Computed values

[r²SCAN+rVV10] RbErSbF7 (P-1) (remark: 4f moments left out): net magnetization = 0.00 μB per atom
[r²SCAN] iron germanide (Fe₄Ge) (R3̄m, #166): net magnetization = 2.03 μB per atom
[r²SCAN+U] CsNb₂W₆O₂₄(NO₂) (R3, #146): net magnetization = 0.00 μB per atom
[r²SCAN] CuAl₃Sb₂Te₂ (Pmc2₁, #26): net magnetization = 0.00 μB per atom